N–S pair (neutral atoms, isolated), lowest electronic state found, relative to the separate atoms; scalar-relativistic Hartree-Fock (remark: not checked against measurements); V(r = 0.35 Å): 791.1 eV; V(r = 0.4 Å): 562.5 eV; V(r = 0.45 Å): 412.9 eV; V(r = 0.5 Å): 312.4 eV; V(r = 0.6 Å): 192.8 eV; V(r = 0.7 Å): 121.0 eV
Ge–Ge pair (neutral atoms, isolated), lowest electronic state found, relative to the separate atoms; scalar-relativistic r2SCAN (remark: not checked against measurements); V(r = 2 Å): -2.312 eV
Cs–Au pair (neutral atoms, isolated), lowest electronic state found, relative to the separate atoms; scalar-relativistic CCSD(T) (remark: not checked against measurements); V(r = 1.8 Å): 10.67 eV; V(r = 2 Å): 3.573 eV; V(r = 2.2 Å): 0.263 eV; V(r = 2.4 Å): -1.361 eV
O–Ne pair (neutral atoms, isolated), lowest electronic state found, relative to the separate atoms; scalar-relativistic ωB97M-V (remark: not checked against measurements); V(r = 0.3 Å): 862.9 eV; V(r = 0.35 Å): 600.6 eV; V(r = 0.4 Å): 423.5 eV; V(r = 0.45 Å): 302.6 eV; V(r = 0.5 Å): 218.7 eV; V(r = 0.6 Å): 118.1 eV